Relaxed structures from a DFT study of a Ga dangling bond (backed by two Sb and one O) near the interface of Al2O3 on Ga-terminated GaSb(001)

They can include metastable forms and reference structures, such as a clean host or a free molecule. Learned potentials proposed many of the starting structures, and made any amorphous part.

A periodic cell (Al124Ga96H4O208Sb80), relaxed in HSE06:
512
Lattice="12.2634 12.2634 0 -12.2634 12.2634 0 -0.6517 0.1208 28.6474" pbc="T T T"
Ga 0.96 3.001 0.024
O -3.143 8.478 0.014
Ga 0.96 15.265 0.024
O -3.143 20.742 0.014
Ga 2.755 6.542 0.326
Ga -6.331 15.03 0.349
Ga 5.933 15.03 0.349
Ga 2.755 18.806 0.326
Ga 0.242 8.507 0.356
Ga -4.946 9.142 0.38
Ga 7.317 9.142 0.38
Ga 0.242 20.771 0.356
Ga -3.781 6.589 0.499
Ga -3.78 18.853 0.499
H -5.091 7.561 1.081
H 7.173 7.561 1.081
Sb -1.537 1.862 1.405
Sb -1.537 14.125 1.405
Sb -7.717 7.95 1.672
Sb 4.546 7.95 1.672
Sb 1.369 10.554 1.758
Sb -4.289 11.117 1.825
Sb 7.974 11.117 1.825
Sb -8.04 13.628 1.751
Sb 4.224 13.628 1.751
Sb -4.847 16.73 1.819
Sb 7.417 16.73 1.819
Sb 1.369 22.817 1.758
Sb 1.622 4.689 1.892
Sb -1.604 7.369 1.915
Sb 1.622 16.952 1.892
Sb -1.604 19.633 1.915
Ga -0.324 12.206 3.049
Ga 11.939 12.206 3.049
Ga 5.775 6.139 3.211
Ga -6.286 12.129 3.218
Ga 5.978 12.129 3.218
Ga -3.114 15.308 3.245
Ga 9.149 15.308 3.245
Ga 5.775 18.402 3.211
Ga -3.132 9.185 3.294
Ga -3.132 21.448 3.294
Ga 2.974 9.142 3.365
Ga -9.26 15.27 3.419
Ga 3.004 15.27 3.419
Ga 2.974 21.405 3.365
Ga -0.111 5.954 3.485
Ga -0.111 18.217 3.485
Sb 1.284 1.448 4.724
Sb -4.768 7.597 4.733
Sb -4.728 13.745 4.718
Sb 1.284 13.711 4.724
Sb 7.535 13.745 4.718
Sb -4.768 19.86 4.733
Sb -1.645 10.721 4.832
Sb -1.645 22.984 4.832
Sb 1.441 7.6 4.869
Sb -7.789 10.69 4.874
Sb 4.474 10.69 4.874
Sb -7.777 16.84 4.905
Sb 4.487 16.84 4.905
Sb 1.441 19.863 4.869
Sb -1.686 4.478 4.951
Sb -1.686 16.742 4.951
Ga -3.245 6.128 6.343
Ga -0.084 9.19 6.324
Ga -9.371 12.239 6.312
Ga -3.227 12.243 6.321
Ga 2.892 12.239 6.312
Ga 9.037 12.243 6.321
Ga -6.184 15.28 6.312
Ga 6.079 15.28 6.312
Ga -3.245 18.391 6.343
Ga -0.084 21.453 6.324
Ga -0.135 2.941 6.434
Ga 2.932 6.077 6.426
Ga -6.242 9.115 6.37
Ga 6.021 9.115 6.37
Ga -0.135 15.204 6.434
Ga 2.932 18.34 6.426
Sb -1.633 7.657 7.82
Sb -7.79 13.784 7.806
Sb 4.473 13.784 7.806
Sb -1.633 19.92 7.82
Sb 1.399 4.54 7.931
Sb 4.468 7.593 7.949
Sb -4.715 10.698 7.882
Sb 1.409 10.688 7.895
Sb 7.548 10.698 7.882
Sb -4.721 16.805 7.888
Sb 1.399 16.803 7.931
Sb 7.542 16.805 7.888
Sb 4.468 19.857 7.949
Sb 1.409 22.952 7.895
Sb -1.714 13.714 7.952
Sb 10.549 13.714 7.952
Ga -0.147 6.128 9.41
Ga 2.883 9.12 9.447
Ga -3.116 9.186 9.368
Ga -0.123 12.202 9.443
Ga -6.277 12.263 9.368
Ga 5.987 12.263 9.368
Ga -9.276 15.274 9.411
Ga 2.988 15.274 9.411
Ga -6.278 18.266 9.446
Ga 5.985 18.266 9.446
Ga -0.147 18.391 9.41
Ga -3.116 21.449 9.368
Ga 2.883 21.383 9.447
Ga -0.124 24.466 9.443
Ga -3.219 3.046 9.475
Ga -3.219 15.31 9.475
Sb -4.621 7.559 10.789
Sb -7.837 10.729 10.842
Sb 4.426 10.728 10.842
Sb -4.621 19.823 10.789
Sb -10.837 13.772 10.918
Sb 1.426 13.772 10.918
Sb -1.658 4.609 10.953
Sb -1.624 10.677 11.008
Sb -4.805 13.805 11.012
Sb 7.459 13.805 11.012
Sb -1.658 16.872 10.953
Sb -1.624 22.94 11.008
Sb 1.347 7.603 11.062
Sb -7.778 16.726 11.051
Sb 4.485 16.726 11.051
Sb 1.347 19.867 11.062
Ga -6.186 9.145 12.108
Ga 6.077 9.145 12.108
Ga -0.062 3.109 12.427
Ga -9.313 12.243 12.443
Ga 2.95 12.243 12.443
Ga -3.164 12.296 12.437
Ga 9.1 12.296 12.437
Ga -0.062 15.372 12.427
Ga 2.907 5.993 12.536
Ga -3.202 6.117 12.498
Ga 2.907 18.256 12.536
Ga -3.202 18.38 12.498
Ga -0.159 9.173 12.664
Ga -0.159 21.436 12.664
Ga -6.313 15.225 12.758
Ga 5.95 15.225 12.758
Sb -7.562 7.575 13.66
Sb 4.702 7.574 13.66
Sb -4.81 10.673 13.708
Sb 7.453 10.673 13.708
Sb -1.612 1.608 13.939
Sb -1.612 13.872 13.939
Sb -4.644 4.622 14.137
Sb -10.811 10.794 14.077
Sb 1.453 10.794 14.077
Sb -4.644 16.886 14.137
Sb 1.401 4.471 14.18
Sb -1.849 7.685 14.201
Sb -7.966 13.621 14.235
Sb 4.297 13.621 14.235
Sb 1.401 16.734 14.18
Sb -1.849 19.948 14.201
Ga -8.835 9.313 15.082
Ga 3.429 9.313 15.082
Ga -6.545 11.671 15.403
Ga 5.719 11.671 15.403
Ga -0.413 5.912 15.535
Ga -3.798 9.072 15.497
Ga 8.465 9.072 15.497
Ga -12.2 12.609 15.516
Ga 0.063 12.609 15.516
Ga -0.413 18.176 15.535
Ga -2.781 3.343 15.583
Ga -5.985 6.453 15.573
Ga -2.781 15.606 15.583
Ga -5.985 18.716 15.573
Ga -9.833 14.781 15.846
Ga 2.431 14.781 15.846
O 2.393 7.916 16.029
O 2.393 20.179 16.029
O -7.431 10.111 16.102
O 4.833 10.111 16.102
O -5.324 8.184 16.247
O 6.94 8.184 16.247
O -1.489 4.583 16.334
O 4.436 5.634 16.319
O -6.281 15.189 16.337
O 5.982 15.189 16.337
O -1.489 16.847 16.334
O 4.436 17.898 16.319
O -0.345 9.45 16.391
O -0.345 21.713 16.391
O -5.282 12.348 16.626
O 6.982 12.348 16.626
O -11.11 13.639 16.579
O 1.154 13.639 16.579
Al 0.88 8.353 16.845
Al 0.88 20.616 16.845
O -3.221 10.283 16.909
O 9.042 10.283 16.909
Al 3.404 6.83 17.029
O -3.496 14.599 16.977
O 8.767 14.599 16.977
H -9.082 15.476 16.998
H 3.182 15.476 16.998
Al 3.404 19.094 17.029
O -0.934 12.178 17.08
O 11.329 12.178 17.08
Al -5.196 14.07 17.102
Al 7.067 14.07 17.102
Al -6.86 16.601 17.111
Al 5.403 16.601 17.111
O 0.339 6.705 17.177
Al -1.466 10.505 17.171
O 0.34 18.969 17.177
Al -1.466 22.768 17.171
O -5.559 5.544 17.315
O -5.559 17.807 17.315
Al -6.478 8.996 17.401
Al 5.786 8.996 17.401
O -0.999 2.48 17.875
Al -0.773 4.177 17.904
O -8.012 8.187 17.853
O 4.251 8.187 17.853
Al -4.409 11.245 17.922
Al 7.855 11.245 17.922
O -0.999 14.743 17.875
Al -0.773 16.44 17.904
O -6.048 10.531 18.259
O 6.216 10.531 18.259
Al 0.109 1.02 18.354
O 1.584 8.953 18.383
Al 0.109 13.283 18.354
O 1.584 21.216 18.383
O 0.935 4.296 18.483
O -3.193 6.908 18.52
Al -2.53 13.993 18.482
Al 9.733 13.993 18.482
O 0.935 16.559 18.483
O -3.193 19.171 18.52
O 2.734 6.218 18.58
Al -4.81 6.428 18.619
O -7.677 16.128 18.649
O 4.587 16.128 18.649
O 2.734 18.482 18.58
Al -4.81 18.691 18.619
O -3.731 12.625 18.744
O 8.532 12.625 18.744
O -11.135 11.751 18.82
O 1.128 11.751 18.82
O -5.835 14.117 18.756
O 6.429 14.117 18.756
Al 0.789 6.079 18.863
O -5.712 7.955 18.886
O 6.551 7.955 18.886
O -1.131 10.149 18.878
O -8.198 12.748 18.904
O 4.066 12.748 18.904
Al 0.789 18.343 18.863
O -1.131 22.413 18.878
O -1.04 5.46 19.078
Al -9.076 8.737 19.135
Al 3.187 8.737 19.135
O -1.04 17.723 19.078
Al 0.597 10.169 19.196
Al -7.497 14.389 19.179
Al 4.767 14.389 19.179
Al 0.597 22.433 19.196
O -10.742 14.03 19.398
O 1.521 14.03 19.398
Al -7.115 11.324 19.485
Al 5.149 11.324 19.485
Al 3.684 5.057 19.57
Al 3.684 17.32 19.57
O -3.92 10.104 19.659
O 8.344 10.104 19.659
O -8.685 10.379 19.669
O 3.578 10.379 19.669
Al -9.798 12.515 19.69
Al 2.466 12.515 19.69
O -3.432 14.974 19.69
O 8.831 14.974 19.69
O -1.266 1.069 19.755
Al -2.081 6.65 19.767
O -1.266 13.332 19.755
Al -2.081 18.913 19.767
Al 1.159 3.36 19.966
Al 1.159 15.624 19.966
O -4.867 5.418 20.125
Al -2.286 9.908 20.142
Al -4.647 13.571 20.102
Al 7.617 13.571 20.102
O -4.867 17.682 20.125
Al -2.286 22.172 20.142
Al -5.233 9.022 20.168
Al 7.031 9.022 20.168
O 0.76 6.999 20.334
O 0.76 19.262 20.334
O 2.598 4.186 20.641
O -2.087 8.252 20.592
O 2.598 16.45 20.641
O -2.087 20.515 20.592
O 4.741 5.954 20.681
O -6.16 12.454 20.672
O 6.104 12.454 20.672
O 4.741 18.217 20.681
O -6.492 10.065 20.774
O 5.772 10.065 20.774
O 3.256 8.274 20.908
O 0.821 9.746 20.85
O -8.076 14.467 20.851
O 4.187 14.467 20.851
O 3.256 20.537 20.908
O 0.821 22.009 20.85
Al -4.217 3.888 20.956
Al -4.217 16.152 20.956
O -0.066 3.566 21.199
O -0.066 15.829 21.199
Al -1.964 1.823 21.251
Al -1.965 14.087 21.251
O -5.373 14.861 21.259
O 6.89 14.861 21.259
O -9.618 11.814 21.393
O 2.645 11.814 21.393
O -3.414 12.972 21.448
O 8.849 12.971 21.448
Al -5.81 6.142 21.542
Al -5.81 18.405 21.542
O -1.887 6.081 21.558
Al -8.919 10.124 21.578
Al 3.345 10.124 21.578
O -1.887 18.344 21.558
O -5.113 7.898 21.658
O 7.15 7.898 21.658
Al 1.317 7.992 21.655
O -1.752 10.613 21.732
Al 1.317 20.256 21.655
O -1.752 22.877 21.732
O -2.701 3.466 21.845
O -2.701 15.73 21.845
Al 3.83 6.873 21.892
Al -6.744 14.099 21.948
Al 5.519 14.099 21.948
Al 3.83 19.136 21.892
Al -1.329 4.502 21.982
Al -1.329 16.765 21.982
Al -6.084 11.287 22.07
Al 6.179 11.287 22.07
Al -9.21 15.391 22.054
Al 3.054 15.39 22.054
Al -1.744 7.702 22.209
O -10.491 14.138 22.221
O 1.773 14.138 22.221
Al -1.744 19.966 22.209
Al -0.065 10.198 22.299
Al -0.065 22.461 22.299
O -4.962 4.889 22.476
Al -3.055 11.628 22.464
Al 9.209 11.628 22.464
O -4.962 17.152 22.476
O -4.484 10.534 22.573
O 7.78 10.534 22.573
O -0.893 1.599 22.709
O 2.291 6.658 22.699
O -0.218 8.403 22.698
O -0.893 13.863 22.709
O 2.291 18.921 22.699
O -0.218 20.667 22.698
O 2.164 9.364 22.833
O -7.623 10.635 22.847
O 4.64 10.635 22.847
Al -10.286 12.552 22.835
Al 1.978 12.552 22.835
O 2.164 21.627 22.833
O 5.177 6.571 22.998
O 5.177 18.834 22.998
Al 0.449 2.869 23.059
Al -4.573 8.815 23.128
Al 7.691 8.815 23.128
O -6.122 12.885 23.12
O 6.142 12.885 23.12
Al 0.449 15.133 23.059
O -7.763 15.098 23.159
O 4.5 15.098 23.159
O 1.974 3.973 23.274
O -11.756 11.589 23.286
O 0.507 11.589 23.286
O 1.974 16.236 23.274
O -2.976 8.012 23.454
O -2.976 20.276 23.454
O -0.648 4.303 23.567
O -0.648 16.567 23.567
O -2.391 12.152 23.97
O 9.872 12.152 23.97
Al -4.465 4.423 24.054
Al 2.077 5.513 24.098
O -8.981 12.739 24.077
O 3.282 12.739 24.077
Al -4.465 16.686 24.054
Al 2.077 17.777 24.098
Al -0.667 0.493 24.16
Al -0.667 12.757 24.16
Al -8.026 11.269 24.424
Al 4.237 11.269 24.424
Al 1.938 9.122 24.543
Al 1.938 21.386 24.543
O -3.096 5.339 24.612
Al 5.085 5.909 24.619
Al -5.328 13.546 24.58
Al 6.935 13.546 24.58
Al -8.27 14.304 24.631
Al 3.993 14.304 24.631
O -4.215 14.988 24.598
O 8.048 14.988 24.598
O -3.096 17.603 24.612
Al 5.085 18.172 24.619
O -5.352 9.025 24.677
O 6.911 9.025 24.677
O 0.52 1.814 24.754
O 0.519 14.078 24.754
Al -2.772 7.01 24.952
Al -2.772 19.273 24.952
O 3.575 5.151 25.058
O -5.817 17.184 25.147
O 6.447 17.184 25.147
O 3.575 17.415 25.058
Al -0.912 4.977 25.177
O -9.274 10.336 25.195
O 2.99 10.336 25.195
O -4.633 12.11 25.207
O 7.63 12.11 25.207
Al -0.912 17.24 25.177
O 0.814 5.608 25.309
O 2.318 7.584 25.312
O 0.814 17.871 25.309
O 2.318 19.847 25.312
O 0.395 9.13 25.416
O 0.395 21.393 25.416
O -6.817 13.883 25.534
O 5.447 13.883 25.534
O -1.181 6.784 25.565
O -1.181 19.048 25.565
Al -2.85 12.019 25.729
Al 9.414 12.019 25.729
O -7.116 7.237 25.767
O 5.147 7.237 25.767
Al -5.246 10.478 25.812
Al 7.017 10.478 25.812
O -6.902 11.302 25.792
O 5.361 11.302 25.792
O -0.969 11.827 25.809
O -0.969 24.09 25.809
O -9.261 14.92 25.895
O 3.002 14.92 25.895
Al 0.52 7.299 26.04
Al 0.52 19.563 26.04
Al -3.087 2.963 26.101
Al -3.087 15.227 26.101
O -1.532 3.705 26.195
O -3.642 7.834 26.164
O -1.532 15.968 26.195
O -3.642 20.097 26.164
Al 1.297 2.328 26.267
Al -5.487 7.81 26.305
Al 6.777 7.81 26.305
Al 1.297 14.592 26.267
O -3.495 10.524 26.457
Al -0.136 10.453 26.499
O 8.768 10.524 26.457
Al -0.136 22.717 26.499
Al 3.585 7.492 26.58
Al 3.585 19.756 26.58
Al 3.18 4.371 26.733
O -3.065 13.546 26.696
O 9.198 13.546 26.696
Al 3.18 16.634 26.733
Al -7.09 12.737 26.918
Al 5.174 12.737 26.918
Al -9.245 10.491 26.972
Al 3.018 10.491 26.972
Al -5.705 16.923 26.96
Al 6.559 16.923 26.96
O 1.417 3.847 27.25
Al -2.962 9.088 27.249
O -5.815 9.322 27.162
O 6.448 9.322 27.162
O -4.375 15.761 27.243
O 7.888 15.761 27.243
O 1.418 16.111 27.25
Al -2.962 21.352 27.249
O -10.923 10.962 27.305
O 1.34 10.962 27.305
O -5.288 6.325 27.444
O -7.335 16.262 27.437
O 4.929 16.262 27.437
O -5.288 18.589 27.444
O 3.106 6.039 27.498
O -8.784 8.939 27.481
O 3.48 8.939 27.481
O -1.253 9.465 27.506
O -8.632 12.09 27.538
O 3.632 12.09 27.538
O 3.105 18.302 27.498
O -1.253 21.728 27.506
O -11.404 13.737 27.799
O 0.859 13.737 27.799
O 0.677 7.46 27.88
O 0.677 19.724 27.88
O -6.028 13.559 28.103
O 6.235 13.559 28.103
Ga -4.159 13.964 28.245
Ga 8.104 13.964 28.245
Ga -10.396 12.372 28.643
Ga 1.867 12.372 28.643
